Relaxed structures from a DFT study of Ga on Si's site near the interface of Si3N4 on the polar faces of GaN

They can include metastable forms and reference structures, such as a clean host or a free molecule. Learned potentials proposed many of the starting structures, and made any amorphous part.

A periodic cell (Ga76H21N146Si49, net moment 1 μB), relaxed in r2SCAN:
292
Lattice="11.4786 0 0 -0.4415 11.4701 0 -0.2932 -0.2245 23.9293" pbc="T T T"
H 7.216 10.305 0.03
N 10.156 1.237 0.448
N 0.029 6.632 0.549
N 9.178 4.408 0.691
N 1.68 0.437 0.836
N 6.987 1.97 0.796
N 3.833 2.721 0.843
N 0.757 3.57 0.84
N 6.126 4.986 0.767
N 2.162 8.861 0.826
N 10.533 9.638 0.778
N 4.294 11.101 0.791
N 3.053 5.781 0.862
N 8.298 7.358 0.928
N 5.258 8.084 0.891
N 7.409 10.409 1.015
Ga 8.732 2.502 1.252
Ga 10.129 7.843 1.345
Ga 9.226 10.975 1.311
Ga 6.522 0.28 1.45
Ga 0.398 1.682 1.358
Ga 5.686 3.176 1.407
Ga 10.945 4.878 1.421
Ga 4.747 6.267 1.411
Ga 1.78 7.034 1.363
Ga 0.836 10.186 1.378
Ga 3.363 0.908 1.456
Ga 2.577 4.092 1.464
Ga 7.84 5.564 1.461
Ga 3.91 9.343 1.489
Ga 6.992 8.617 1.557
N 0.35 1.742 3.333
N 8.79 2.505 3.267
N 10.962 4.833 3.34
N 1.687 7.091 3.347
N 10.1 7.847 3.307
N 9.214 10.938 3.291
N 6.526 0.199 3.4
N 3.466 0.95 3.403
N 5.648 3.262 3.366
N 2.565 4.004 3.404
N 7.869 5.55 3.379
N 4.809 6.318 3.38
N 3.903 9.365 3.407
N 0.808 10.124 3.353
N 6.996 8.613 3.46
Ga 1.675 0.45 3.983
Ga 10.086 1.236 3.984
Ga 7.006 1.998 3.955
Ga 3.894 2.736 4.024
Ga 0.798 3.509 3.993
Ga 9.205 4.267 3.978
Ga 6.096 5.03 4.015
Ga 3.018 5.808 3.977
Ga -0.057 6.603 4.011
Ga 8.346 7.336 4.012
Ga 2.115 8.863 4.013
Ga 10.525 9.647 3.968
Ga 7.45 10.429 4
Ga 4.336 11.159 4.05
Ga 5.222 8.085 4.051
N 10.088 1.22 5.947
N 7.001 1.986 5.923
N 0.806 3.505 5.946
N 9.209 4.271 5.928
N 3.016 5.801 5.939
N 10.522 9.644 5.927
N 1.681 0.454 5.955
N 3.896 2.74 5.973
N 6.109 5.03 5.956
N -0.07 6.58 5.957
N 8.337 7.342 5.952
N 5.218 8.094 5.984
N 2.122 8.873 5.96
N 7.447 10.413 5.95
N 4.334 11.159 5.992
Ga 6.551 0.207 6.589
Ga 3.439 0.963 6.616
Ga 0.374 1.728 6.616
Ga 8.756 2.487 6.576
Ga 5.667 3.24 6.584
Ga 2.572 4.021 6.594
Ga 10.977 4.783 6.577
Ga 7.879 5.55 6.556
Ga 4.777 6.297 6.588
Ga 1.71 7.083 6.584
Ga 10.097 7.875 6.593
Ga 6.996 8.624 6.566
Ga 3.885 9.37 6.602
Ga 0.802 10.147 6.611
Ga 9.21 10.908 6.598
N 6.536 0.192 8.548
N 8.752 2.485 8.526
N 5.66 3.229 8.534
N 10.994 4.779 8.526
N 7.876 5.56 8.495
N 4.782 6.282 8.531
N 1.72 7.083 8.524
N 10.105 7.896 8.544
N 6.986 8.625 8.507
N 3.879 9.355 8.539
N 3.437 0.963 8.57
N 0.383 1.721 8.587
N 2.576 4.014 8.553
N 0.809 10.141 8.582
N 9.208 10.903 8.557
Ga 9.207 4.287 9.104
Ga 6.118 5.01 9.138
Ga -0.05 6.588 9.115
Ga 8.324 7.356 9.108
Ga 5.22 8.078 9.121
Ga 10.082 1.219 9.185
Ga 6.986 1.973 9.18
Ga 3.893 2.744 9.213
Ga 0.834 3.504 9.232
Ga 3.013 5.794 9.195
Ga 2.125 8.853 9.216
Ga 7.434 10.398 9.171
Ga 4.309 11.137 9.169
Ga 1.699 0.434 9.275
Ga 10.538 9.675 9.267
N 9.211 4.317 11.023
N -0.042 6.61 11.03
N 8.333 7.382 11.028
N 5.221 8.04 11.048
N 10.062 1.229 11.125
N 6.988 1.956 11.149
N 6.133 4.976 11.088
N 3.014 5.792 11.144
N 7.417 10.402 11.13
N 4.265 11.086 11.104
N 3.894 2.746 11.17
N 0.837 3.512 11.231
N 2.13 8.823 11.176
N 1.704 0.412 11.252
N 10.543 9.732 11.303
Ga 10.969 4.851 11.628
Ga 7.876 5.604 11.647
Ga 6.462 0.15 11.71
Ga 8.773 2.549 11.684
Ga 4.807 6.253 11.702
Ga 10.105 7.873 11.674
Ga 6.967 8.599 11.686
Ga 3.918 9.275 11.74
Ga 0.348 1.699 11.846
Ga 5.664 3.21 11.769
Ga 1.682 7.038 11.814
Ga 3.473 0.951 11.863
Ga 2.61 4.044 11.921
Ga 9.113 10.988 11.851
Ga 0.914 10.094 12.006
H 3.674 1.093 13.436
H 0.212 1.516 13.385
N 6.079 0.004 13.543
N 8.965 2.909 13.541
N 8.092 5.708 13.536
N 10.822 5.158 13.571
N 5.051 6.117 13.606
N 10.12 7.756 13.556
N 6.84 8.46 13.56
N 4.005 8.688 13.745
N 2.965 4.291 13.806
N 1.45 7.078 13.751
N 9.019 -0.046 13.928
N 5.584 3.135 13.871
H 0.001 4.471 13.976
N 1.513 9.785 13.968
H 6.561 3.376 14.08
Si 9.176 4.532 14.052
H 4.218 9.631 14.11
Ga 8.355 7.507 14.174
Si 5.464 7.669 14.195
Si -0.157 6.769 14.284
Si 4.576 4.662 14.364
H 0.469 2.635 14.48
Si 2.369 8.331 14.495
H 9.31 10.925 14.482
Si 5.628 1.328 14.596
Si 6.939 11.115 14.597
Si 8.841 1.672 14.704
N 0.56 3.39 15.165
N 7.267 1.347 15.273
Si 2.179 3.915 15.278
Si 0.883 10.592 15.267
N 1.515 0.802 15.508
N 9.21 4.335 15.726
N 10.664 10.637 15.71
N 4.657 0.47 15.911
N 10.095 1.83 15.909
N 3.364 2.745 15.852
N 5.699 7.667 15.911
N -0.38 6.783 16.028
N 8.506 7.988 15.978
N 6.569 10.188 15.958
N 4.714 4.838 16.094
Si 10.61 3.455 16.176
N 2.802 8.043 16.184
Si -0.107 0.802 16.297
Si 3.018 1.178 16.278
H 9.062 5.146 16.314
N 1.954 5.257 16.409
Si 7.039 8.614 16.49
Si 9.826 7.612 16.94
Si 4.381 7.937 16.911
N 1.3 10.041 16.909
Si 5.267 10.878 16.939
Si 4.541 3.345 16.986
H 6.431 2.067 17.082
Si 3.452 5.402 17.212
Si 0.499 5.745 17.173
Si -0.348 10.206 17.332
N 4.241 9.587 17.544
N 11.064 4.203 17.619
Si 2.513 9.171 17.619
N 5.697 2.367 17.729
H 6.824 6.064 17.845
N 2.595 1.357 17.927
N -0.138 0.328 18.024
N 10.363 8.915 18
N 9.416 6.44 18.114
N 4.07 6.705 18.114
N 6.854 0.132 18.199
N 3.499 4.005 18.202
N 7.046 8.784 18.197
H 2.056 0.614 18.344
N 0.616 6.733 18.61
H 8.727 2.138 18.679
Si 7.936 6.005 18.806
Si 2.675 2.732 18.939
Si 7.364 10.368 18.914
N 9.634 2.207 19.133
Si 10.054 3.888 19.061
Si 5.91 1.282 19.169
N 8.352 4.433 19.343
Si 10.358 0.689 19.434
Si 10.575 6.512 19.4
N 2.1 8.854 19.355
N 8.981 10.672 19.524
Si 10.123 9.301 19.685
Si 4.28 6.282 19.84
Si 6.497 8.133 19.751
N 4.976 -0.066 19.97
N 1.304 3.028 19.971
Si 1.612 7.267 19.959
N 3.821 2.3 20.119
N 10.929 4.969 20.089
N 5.429 4.906 20.177
N 2.573 5.859 20.288
N 7.5 6.867 20.265
N 9.906 7.771 20.348
N 4.89 7.926 20.302
N 6.402 2.481 20.382
Si 7.113 4.047 20.444
N 6.638 9.762 20.353
N 2.142 0.323 20.512
Si 1.127 4.652 20.622
Si 1.718 10.067 20.607
N -0.025 9.891 20.655
Si 3.774 0.744 20.805
Si 4.896 3.372 20.764
Si 4.78 9.741 20.828
N 10.987 0.943 21.146
Si 1.129 1.6 21.059
H -0.381 10.708 21.166
Si 8.694 7.375 21.49
H 0.178 8.234 21.543
N 0.712 7.364 21.578
N 3.134 9.881 21.698
Si 7.259 10.1 21.945
N 8.361 0.292 22.16
N 7.36 4.309 22.183
N 0.776 4.829 22.331
N 8.205 8.749 22.343
N 4.51 3.643 22.419
N 9.547 6.026 22.375
N 5.526 10.153 22.432
H 7.561 0.833 22.512
N 4.074 0.946 22.481
Si 9.801 1.265 22.508
N 1.672 2.303 22.543
N 10.117 3.038 22.528
H 5.49 6.127 22.571
Si -0.162 6.236 22.658
Si 8.966 4.399 22.845
Si 5.782 4.729 22.947
Si 0.377 3.353 23.048
Si 4.045 10.835 22.973
Si 3.423 2.412 23.052
H 1.929 8.633 23.733
H 10.164 9.395 23.687
H 7.948 7.29 23.847
H 5.004 7.915 23.8

A periodic cell (Ga76H21N146Si49, charge +1), relaxed in r2SCAN:
292
Lattice="11.4786 0 0 -0.4415 11.4701 0 -0.2932 -0.2245 23.9293" pbc="T T T"
H 7.2 10.304 0.038
N 10.158 1.234 0.446
N 0.032 6.63 0.548
N 9.18 4.405 0.692
N 1.682 0.435 0.835
N 6.988 1.969 0.797
N 3.834 2.72 0.842
N 0.759 3.568 0.838
N 6.128 4.985 0.767
N 2.165 8.86 0.825
N 10.536 9.636 0.778
N 4.293 11.102 0.798
N 3.055 5.781 0.861
N 8.3 7.356 0.932
N 5.261 8.084 0.893
N 7.409 10.407 1.02
Ga 8.734 2.5 1.247
Ga 10.132 7.841 1.342
Ga 9.227 10.972 1.305
Ga 0.4 1.68 1.354
Ga 5.687 3.176 1.403
Ga 10.948 4.876 1.418
Ga 4.75 6.267 1.407
Ga 1.784 7.034 1.36
Ga 0.838 10.185 1.374
Ga 6.522 0.281 1.452
Ga 3.364 0.91 1.456
Ga 2.58 4.091 1.46
Ga 7.842 5.562 1.459
Ga 3.913 9.342 1.489
Ga 6.994 8.615 1.561
N 0.354 1.74 3.331
N 8.794 2.504 3.265
N 10.967 4.831 3.338
N 1.692 7.09 3.347
N 10.104 7.845 3.307
N 9.217 10.936 3.288
N 6.529 0.2 3.403
N 3.469 0.95 3.404
N 5.652 3.263 3.364
N 2.57 4.004 3.402
N 7.874 5.55 3.381
N 4.814 6.319 3.379
N 3.906 9.365 3.409
N 0.812 10.123 3.352
N 7 8.613 3.466
Ga 7.01 2 3.948
Ga 1.679 0.448 3.976
Ga 10.09 1.235 3.975
Ga 3.9 2.735 4.018
Ga 0.805 3.507 3.983
Ga 9.21 4.265 3.97
Ga 6.099 5.031 4.01
Ga 3.025 5.807 3.969
Ga -0.051 6.602 4.004
Ga 8.35 7.334 4.008
Ga 5.224 8.084 4.048
Ga 2.119 8.863 4.009
Ga 10.528 9.646 3.959
Ga 7.454 10.431 3.993
Ga 4.338 11.159 4.045
N 10.093 1.217 5.942
N 7.005 1.99 5.921
N 0.818 3.502 5.94
N 9.217 4.269 5.926
N 3.027 5.802 5.937
N 10.527 9.642 5.924
N 7.453 10.418 5.95
N 1.687 0.449 5.952
N 3.905 2.739 5.97
N 6.116 5.032 5.956
N -0.062 6.579 5.957
N 8.341 7.343 5.957
N 5.22 8.095 5.986
N 2.128 8.873 5.962
N 4.338 11.158 5.991
Ga 7.886 5.546 6.543
Ga 6.996 8.63 6.548
Ga 6.553 0.213 6.575
Ga 3.443 0.965 6.607
Ga 0.38 1.724 6.599
Ga 8.763 2.483 6.563
Ga 5.672 3.243 6.579
Ga 2.584 4.021 6.581
Ga 10.988 4.777 6.559
Ga 4.786 6.297 6.585
Ga 1.722 7.081 6.572
Ga 10.106 7.874 6.578
Ga 3.889 9.373 6.597
Ga 0.805 10.145 6.601
Ga 9.218 10.908 6.588
N 6.537 0.204 8.539
N 8.762 2.48 8.52
N 5.669 3.24 8.535
N 2.597 4.017 8.543
N 11.012 4.766 8.514
N 7.892 5.556 8.494
N 4.799 6.286 8.542
N 1.735 7.078 8.52
N 10.113 7.888 8.545
N 6.983 8.641 8.5
N 3.882 9.359 8.544
N 3.441 0.965 8.566
N 0.39 1.713 8.572
N 0.806 10.133 8.582
N 9.219 10.898 8.558
Ga 9.228 4.275 9.077
Ga 6.135 5.012 9.14
Ga -0.034 6.573 9.079
Ga 8.317 7.365 9.051
Ga 5.221 8.085 9.11
Ga 7.437 10.42 9.145
Ga 10.094 1.217 9.176
Ga 6.991 1.982 9.167
Ga 3.904 2.743 9.212
Ga 0.863 3.487 9.201
Ga 3.029 5.791 9.191
Ga 2.126 8.852 9.201
Ga 4.314 11.146 9.161
Ga 1.702 0.429 9.258
Ga 10.54 9.667 9.261
N 9.246 4.309 11.011
N -0.03 6.586 11.004
N 8.302 7.415 10.986
N 10.074 1.221 11.121
N 6.994 1.976 11.134
N 6.184 4.996 11.114
N 5.231 8.06 11.064
N 7.416 10.44 11.113
N 4.271 11.099 11.104
N 1.695 0.393 11.226
N 3.913 2.747 11.166
N 0.886 3.485 11.195
N 3.043 5.8 11.152
N 2.127 8.821 11.169
N 10.528 9.683 11.372
Ga 11.03 4.804 11.57
Ga 7.945 5.624 11.566
Ga 10.09 7.82 11.588
Ga 6.965 8.652 11.597
Ga 6.454 0.202 11.697
Ga 8.777 2.536 11.675
Ga 4.837 6.263 11.702
Ga 3.903 9.296 11.713
Ga 0.367 1.688 11.833
Ga 5.675 3.22 11.795
Ga 1.688 7.035 11.787
Ga 3.456 0.955 11.866
Ga 2.644 4.04 11.929
Ga 9.114 10.998 11.867
Ga 0.916 10.094 12.007
H 3.542 1.029 13.423
H 0.218 1.533 13.371
N 8.645 5.997 13.429
N 9.845 7.158 13.414
N 8.911 2.9 13.531
N 10.987 4.974 13.54
N 6.148 0.014 13.561
N 5.177 6.17 13.609
N 6.811 8.743 13.6
N 1.359 7.112 13.719
N 3.963 8.703 13.746
N 5.581 3.189 13.817
N 2.981 4.366 13.811
H 0.152 4.272 13.925
N 8.469 11.333 13.926
Si 9.331 4.473 14.02
N 1.49 9.778 13.964
H 6.555 3.369 14.085
H 4.105 9.655 14.122
Si 5.396 7.727 14.233
Si -0.148 6.576 14.286
Ga 8.274 7.7 14.272
Si 6.882 10.508 14.296
Si 4.612 4.682 14.356
Si 2.312 8.328 14.507
H 9.237 10.921 14.5
H 0.549 2.54 14.566
Si 5.768 1.276 14.706
Si 8.697 1.644 14.756
N 0.614 3.319 15.226
Si 2.222 3.905 15.285
Si 0.88 10.59 15.27
N 1.514 0.788 15.509
N 7.206 1.648 15.457
N 9.262 4.355 15.686
N 10.66 10.613 15.702
N 3.397 2.733 15.836
N 4.663 0.438 15.905
N 10.073 1.806 15.863
N 5.712 7.684 15.92
N 6.561 10.185 15.934
N -0.402 6.751 16.006
N 8.518 8.071 16.019
N 4.719 4.846 16.09
Si 10.619 3.412 16.177
N 2.798 8.035 16.171
Si -0.129 0.787 16.279
Si 3.028 1.173 16.269
H 9.151 5.172 16.27
N 1.953 5.256 16.403
Si 7.023 8.643 16.568
Si 4.369 7.933 16.921
N 1.299 10.028 16.905
Si 5.278 10.888 16.93
Si 4.557 3.339 16.984
Si 9.848 7.611 16.964
H 6.437 2.091 17.079
Si 3.454 5.396 17.214
Si 0.497 5.713 17.184
Si -0.346 10.205 17.335
N 4.245 9.579 17.537
N 11.047 4.189 17.616
Si 2.514 9.176 17.632
N 5.687 2.353 17.746
N 2.6 1.351 17.917
H 6.817 6.069 17.851
N -0.15 0.323 18.012
N 10.377 8.909 18.007
N 9.404 6.438 18.109
N 4.069 6.702 18.113
N 6.853 0.113 18.204
N 3.496 4 18.191
N 7.049 8.78 18.24
H 2.054 0.61 18.332
H 8.734 2.122 18.631
N 0.605 6.724 18.598
Si 7.926 6 18.815
Si 2.678 2.725 18.932
Si 7.363 10.373 18.947
N 9.622 2.195 19.124
Si 10.043 3.875 19.064
Si 5.907 1.278 19.168
N 8.347 4.428 19.342
Si 10.355 0.685 19.434
Si 10.568 6.5 19.403
N 2.093 8.849 19.356
N 8.985 10.663 19.529
Si 10.126 9.296 19.697
Si 4.277 6.274 19.846
Si 6.492 8.126 19.792
N 4.974 -0.074 19.973
N 1.303 3.021 19.961
Si 1.606 7.26 19.956
N 3.818 2.296 20.12
N 10.925 4.958 20.084
N 5.427 4.9 20.174
N 2.567 5.852 20.276
N 7.5 6.858 20.277
N 9.902 7.763 20.345
N 4.882 7.92 20.313
N 6.401 2.471 20.389
Si 7.113 4.034 20.448
N 6.635 9.759 20.377
N 2.141 0.317 20.508
Si 1.127 4.641 20.619
Si 1.717 10.064 20.615
N -0.027 9.886 20.666
Si 3.772 0.741 20.805
Si 4.894 3.366 20.764
Si 4.774 9.744 20.842
N 10.986 0.943 21.139
Si 1.129 1.597 21.055
H -0.381 10.707 21.171
Si 8.697 7.368 21.5
H 0.179 8.229 21.541
N 0.709 7.356 21.569
N 3.13 9.877 21.706
Si 7.257 10.097 21.966
N 8.359 0.288 22.163
N 7.361 4.305 22.183
N 0.776 4.824 22.326
N 8.207 8.743 22.349
N 4.51 3.642 22.419
N 9.55 6.02 22.376
N 5.52 10.148 22.446
H 7.558 0.837 22.5
N 4.071 0.944 22.482
Si 9.8 1.262 22.508
N 1.671 2.3 22.539
N 10.116 3.034 22.526
H 5.492 6.126 22.569
Si -0.16 6.231 22.658
Si 8.966 4.394 22.846
Si 5.782 4.727 22.947
Si 0.377 3.349 23.046
Si 4.04 10.836 22.982
Si 3.422 2.411 23.051
H 1.935 8.633 23.733
H 10.169 9.393 23.686
H 5.008 7.918 23.803
H 7.947 7.29 23.851

A periodic cell (Ga76H21N146Si49, charge +1), relaxed in r2SCAN:
292
Lattice="11.4786 0 0 -0.4415 11.4701 0 -0.2932 -0.2245 23.9293" pbc="T T T"
H 7.214 10.306 0.028
N 10.156 1.237 0.445
N 0.027 6.634 0.546
N 9.177 4.408 0.689
N 6.985 1.97 0.788
N 3.833 2.722 0.841
N 0.755 3.571 0.838
N 6.124 4.987 0.764
N 2.162 8.863 0.821
N 10.531 9.64 0.774
N 4.292 11.102 0.789
N 1.678 0.445 0.865
N 3.047 5.782 0.888
N 8.295 7.358 0.925
N 5.257 8.086 0.886
N 7.407 10.409 1.012
Ga 8.728 2.503 1.255
Ga 10.123 7.845 1.346
Ga 9.223 10.975 1.313
Ga 0.383 1.692 1.367
Ga 5.689 3.177 1.411
Ga 10.941 4.879 1.424
Ga 4.758 6.272 1.413
Ga 1.767 7.045 1.37
Ga 0.83 10.179 1.379
Ga 6.524 0.281 1.453
Ga 3.376 0.912 1.464
Ga 2.571 4.078 1.47
Ga 7.84 5.565 1.462
Ga 3.911 9.345 1.49
Ga 6.992 8.619 1.558
N 0.349 1.743 3.335
N 8.788 2.505 3.265
N 10.96 4.833 3.339
N 1.686 7.091 3.345
N 10.099 7.848 3.304
N 0.807 10.127 3.348
N 9.212 10.939 3.289
N 6.524 0.2 3.399
N 3.463 0.952 3.404
N 5.646 3.262 3.365
N 2.563 4.007 3.404
N 7.867 5.551 3.377
N 4.804 6.318 3.376
N 3.901 9.367 3.405
N 6.994 8.613 3.458
Ga 1.673 0.451 3.99
Ga 10.081 1.236 3.988
Ga 7.005 1.998 3.96
Ga 3.895 2.737 4.028
Ga 0.794 3.511 3.998
Ga 9.202 4.268 3.981
Ga 6.095 5.031 4.017
Ga 3.016 5.809 3.985
Ga -0.062 6.604 4.013
Ga 8.344 7.336 4.013
Ga 2.115 8.866 4.015
Ga 10.521 9.648 3.969
Ga 7.448 10.428 4.002
Ga 5.221 8.087 4.053
Ga 4.337 11.159 4.053
N 10.086 1.221 5.946
N 6.999 1.986 5.925
N 0.805 3.506 5.947
N 9.207 4.272 5.928
N 3.013 5.802 5.941
N 8.336 7.342 5.95
N 10.521 9.644 5.925
N 7.445 10.413 5.95
N 1.679 0.454 5.956
N 3.893 2.741 5.974
N 6.107 5.031 5.955
N -0.072 6.58 5.955
N 5.217 8.094 5.983
N 2.121 8.873 5.959
N 4.332 11.159 5.992
Ga 6.55 0.207 6.591
Ga 3.437 0.963 6.619
Ga 0.371 1.728 6.619
Ga 8.755 2.488 6.578
Ga 5.666 3.241 6.586
Ga 2.57 4.022 6.599
Ga 10.974 4.785 6.581
Ga 7.878 5.552 6.559
Ga 4.775 6.298 6.591
Ga 1.706 7.084 6.587
Ga 10.095 7.875 6.594
Ga 6.996 8.622 6.568
Ga 3.884 9.37 6.604
Ga 0.8 10.147 6.614
Ga 9.208 10.908 6.598
N 6.535 0.191 8.549
N 8.752 2.485 8.526
N 5.658 3.229 8.536
N 10.991 4.78 8.528
N 7.874 5.56 8.495
N 4.779 6.283 8.533
N 1.716 7.082 8.526
N 10.103 7.895 8.542
N 6.987 8.622 8.509
N 3.878 9.354 8.54
N 3.435 0.963 8.573
N 0.382 1.722 8.589
N 2.573 4.014 8.557
N 0.809 10.141 8.581
N 9.207 10.903 8.554
Ga 9.204 4.288 9.108
Ga 6.117 5.011 9.138
Ga -0.055 6.589 9.121
Ga 8.326 7.353 9.117
Ga 5.221 8.079 9.121
Ga 10.08 1.218 9.186
Ga 6.987 1.972 9.178
Ga 3.891 2.743 9.212
Ga 0.828 3.506 9.235
Ga 3.01 5.795 9.194
Ga 2.123 8.853 9.215
Ga 7.435 10.395 9.169
Ga 4.309 11.136 9.168
Ga 1.696 0.434 9.276
Ga 10.536 9.673 9.265
N 9.205 4.316 11.025
N -0.046 6.612 11.035
N 8.336 7.377 11.038
N 5.221 8.039 11.05
N 10.063 1.228 11.126
N 6.989 1.954 11.149
N 6.128 4.975 11.086
N 3.012 5.79 11.149
N 7.42 10.398 11.129
N 4.266 11.085 11.105
N 3.892 2.744 11.174
N 0.833 3.516 11.239
N 2.129 8.821 11.177
N 1.704 0.413 11.255
N 10.544 9.734 11.29
Ga 10.958 4.856 11.637
Ga 6.466 0.147 11.702
Ga 8.775 2.548 11.686
Ga 7.871 5.599 11.667
Ga 4.807 6.252 11.693
Ga 10.107 7.879 11.703
Ga 6.971 8.595 11.685
Ga 3.917 9.273 11.735
Ga 0.345 1.699 11.849
Ga 5.668 3.21 11.756
Ga 1.675 7.037 11.811
Ga 9.118 10.983 11.845
Ga 3.473 0.945 11.863
Ga 2.609 4.04 11.905
Ga 0.905 10.09 11.996
H 3.68 1.095 13.437
H 0.214 1.525 13.39
N 6.094 0 13.538
N 8.97 2.903 13.543
N 10.793 5.175 13.574
N 8.026 5.674 13.555
N 5.03 6.117 13.608
N 10.14 7.822 13.578
N 6.846 8.441 13.56
N 4.006 8.682 13.747
N 2.987 4.285 13.821
N 1.456 7.057 13.756
N 9.029 -0.052 13.927
N 5.595 3.131 13.881
H -0.028 4.494 13.98
N 1.514 9.772 13.968
H 6.576 3.376 14.071
Si 9.144 4.535 14.052
H 4.213 9.627 14.11
Ga 8.379 7.474 14.156
Si 5.464 7.671 14.196
Si -0.181 6.798 14.272
Si 4.61 4.652 14.374
H 0.468 2.657 14.469
Si 2.37 8.321 14.491
H 9.321 10.913 14.474
Si 5.653 1.325 14.584
Si 6.954 11.109 14.592
Si 8.853 1.666 14.7
N 0.557 3.406 15.163
N 7.279 1.338 15.278
Si 2.163 3.94 15.294
Si 0.879 10.583 15.263
N 1.521 0.797 15.5
N 9.203 4.335 15.73
N 10.665 10.641 15.712
N 4.663 0.485 15.9
N 10.102 1.833 15.911
N 3.344 2.768 15.865
N 5.698 7.661 15.912
N -0.376 6.788 16.031
N 8.503 7.968 15.974
N 6.57 10.179 15.951
N 4.731 4.837 16.102
Si 10.602 3.462 16.174
N 2.805 8.039 16.188
Si -0.103 0.803 16.294
Si 3.022 1.176 16.259
H 9.045 5.147 16.314
N 1.961 5.27 16.423
Si 7.045 8.602 16.483
Si 9.825 7.61 16.935
Si 4.385 7.938 16.912
N 1.299 10.039 16.907
Si 5.272 10.88 16.927
Si 4.556 3.349 16.99
H 6.442 2.065 17.082
Si 3.464 5.409 17.218
Si 0.492 5.755 17.172
Si -0.349 10.206 17.331
N 4.237 9.594 17.532
N 11.068 4.207 17.619
Si 2.509 9.171 17.618
N 5.7 2.358 17.725
H 6.829 6.059 17.844
N 2.601 1.358 17.913
N -0.129 0.329 18.026
N 10.362 8.914 18
N 9.422 6.442 18.121
N 4.079 6.708 18.119
N 6.85 0.126 18.194
N 3.505 4.002 18.198
N 7.045 8.782 18.193
H 2.015 0.63 18.298
N 0.618 6.734 18.616
H 8.734 2.14 18.672
Si 7.941 6.004 18.804
Si 2.679 2.725 18.938
Si 7.367 10.364 18.909
N 9.639 2.208 19.131
Si 10.058 3.888 19.057
Si 5.908 1.275 19.171
N 8.36 4.434 19.347
Si 10.361 0.69 19.431
Si 10.577 6.518 19.404
N 2.105 8.852 19.352
N 8.982 10.675 19.519
Si 6.502 8.134 19.748
Si 10.124 9.306 19.681
Si 4.287 6.286 19.844
N 4.981 -0.072 19.969
N 1.317 3.027 19.973
Si 1.617 7.267 19.959
N 3.837 2.291 20.104
N 10.944 4.971 20.087
N 5.432 4.905 20.169
N 2.579 5.858 20.286
N 7.505 6.868 20.264
N 4.895 7.927 20.303
N 6.407 2.48 20.375
Si 7.122 4.044 20.444
N 9.906 7.776 20.354
N 6.643 9.762 20.352
N 2.145 0.324 20.501
Si 1.142 4.652 20.623
Si 1.719 10.068 20.601
N -0.022 9.889 20.654
Si 3.777 0.738 20.801
Si 4.9 3.37 20.76
Si 4.784 9.739 20.829
N 10.989 0.941 21.144
Si 1.129 1.595 21.058
H -0.38 10.704 21.169
Si 8.694 7.375 21.495
H 0.184 8.237 21.545
N 0.71 7.362 21.573
N 3.135 9.882 21.695
Si 7.261 10.101 21.945
N 8.361 0.292 22.159
N 7.36 4.308 22.181
N 0.782 4.827 22.332
N 8.204 8.748 22.345
N 4.508 3.643 22.413
N 9.55 6.021 22.369
N 5.527 10.152 22.43
H 7.564 0.829 22.526
N 4.074 0.946 22.477
Si 9.801 1.263 22.508
N 1.67 2.294 22.545
N 10.118 3.038 22.523
H 5.486 6.123 22.563
Si -0.162 6.235 22.659
Si 8.965 4.396 22.846
Si 5.783 4.728 22.946
Si 0.373 3.349 23.047
Si 4.048 10.836 22.973
Si 3.426 2.409 23.052
H 1.929 8.633 23.729
H 10.16 9.396 23.682
H 7.943 7.291 23.844
H 5.005 7.919 23.796
